First-principles data

According to r2SCAN meta-GGA, trigonal CdGa₄ON₄ [P3m1, trigonal] (temperature: 300) has a lattice thermal conductivity along c at 300 K by the Boltzmann equation in r2SCAN of 17.71 W/(m K).

At the r2SCAN meta-GGA level, orthorhombic CdAsP [I2₁2₁2₁, orthorhombic] (temperature: 300) shows a lattice thermal conductivity along c at 300 K by the Boltzmann equation in r2SCAN of 5.54 W/(m K).

At the r2SCAN meta-GGA level, orthorhombic MgB₂C₂ [Cmce, orthorhombic] (temperature: 300) shows a lattice thermal conductivity along c at 300 K by the Boltzmann equation in r2SCAN of 10.74 W/(m K) and a rise in the lattice thermal conductivity in r2SCAN at 300 K with one isotope of each element of 12.0 %.

At the r2SCAN meta-GGA level, tetragonal Al₂GeSe [I4̄2d, tetragonal] (temperature: 300) shows a lattice thermal conductivity along c at 300 K by the Boltzmann equation in r2SCAN of 21.68 W/(m K) and a rise in the lattice thermal conductivity in r2SCAN at 300 K with one isotope of each element of 6.4 %.

At the r2SCAN meta-GGA level, orthorhombic Li₂SiS₃ [Imm2, orthorhombic] (temperature: 300, grain: 20) shows a lattice thermal conductivity along c at 300 K by the Boltzmann equation in r2SCAN of 9.22 W/(m K).

According to r²SCAN+rVV10, Ga2SiTe [I-42d] (temperature: 300) has a lattice thermal conductivity along c at 300 K by the Boltzmann equation in r2SCAN of 11.10 W/(m K).

At the r2SCAN meta-GGA level, monoclinic In₂Si₂O₇ [C2/m, monoclinic] (temperature: 300) shows a lattice thermal conductivity along c at 300 K by the Boltzmann equation in r2SCAN of 10.67 W/(m K).

According to r2SCAN meta-GGA, rhombohedral Sc₃RhO₆ [R3̄, rhombohedral] (temperature: 300) has a lattice thermal conductivity along c at 300 K by the Boltzmann equation in r2SCAN of 15.63 W/(m K).

According to r2SCAN meta-GGA, HfNiPtBe3 [P213] (temperature: 300) has a lattice thermal conductivity along c at 300 K by the Boltzmann equation in r2SCAN of 10.22 W/(m K).

At the r2SCAN meta-GGA level, orthorhombic CsSn₃Sb₃ [Pnma, orthorhombic] (temperature: 300) shows a lattice thermal conductivity along c at 300 K by the Boltzmann equation in r2SCAN of 0.20 W/(m K).

At the r²SCAN+rVV10 level, orthorhombic Cs₂SnTe₄ [Pnma, orthorhombic] (temperature: 300) shows a lattice thermal conductivity along c at 300 K by the Boltzmann equation in r2SCAN of 0.40 W/(m K).

According to r2SCAN meta-GGA, trigonal Mg₂ZnO₃ [P3̄m1, trigonal] (temperature: 300) has a lattice thermal conductivity along c at 300 K by the Boltzmann equation in r2SCAN of 8.82 W/(m K).

At the r2SCAN meta-GGA level, Co3AlO6 [R3] (temperature: 300, grain: 20) shows a lattice thermal conductivity along c at 300 K by the Boltzmann equation in r2SCAN of 66.86 W/(m K).

According to r2SCAN meta-GGA, phenacite (Be₂SiO₄) (temperature: 300, grain: 1000) has a lattice thermal conductivity along c at 300 K by the Boltzmann equation in r2SCAN of 80.73 W/(m K).

According to r2SCAN meta-GGA, monoclinic Pt₆AsS₁₁ [P2/m, monoclinic] (temperature: 300) has a lattice thermal conductivity along c at 300 K by the Boltzmann equation in r2SCAN of 6.23 W/(m K).

At the r2SCAN meta-GGA level, cubic Ba₂Si₃O₆(TeO₃)₂ [P2₁3, cubic] (temperature: 300) shows a lattice thermal conductivity along c at 300 K by the Boltzmann equation in r2SCAN of 1.36 W/(m K).